{"formula": "bixbyite In2O3", "sg": "Ia-3", "case": "Zn on In's site, charge +1, spin 1, on the In site with 6 O at a mean 2.19 Å, about C2 symmetry, nucleus: In with 6 O at 2.15 to 2.26 Å, 2.26 Å from the atom with the most spin, mean of 2 alike", "xc": "PBEsol on HSE06 geometries", "remark": "a lower, rearranged state exists; the isotropic part lacks core polarization", "isotropic ¹¹⁵In hyperfine coupling a [MHz]": -36.5, "axial ¹¹⁵In hyperfine coupling b (A∥ = a + 2b) [MHz]": -0.86}
{"formula": "ZnGaInO4", "sg": "#10", "case": "point defect Sb_{Ga}, Ga and Zn ordered in rows, charge +1, spin 1/2, about Cs symmetry, nucleus: In with 6 O at 2.15 to 2.27 Å, 3.78 Å from the atom with the most spin", "xc": "r²SCAN on HSE06 geometries", "remark": "this charge is never the stable one; the isotropic part lacks core polarization", "isotropic ¹¹⁵In hyperfine coupling a [MHz]": 83.9, "axial ¹¹⁵In hyperfine coupling b (A∥ = a + 2b) [MHz]": 2.28}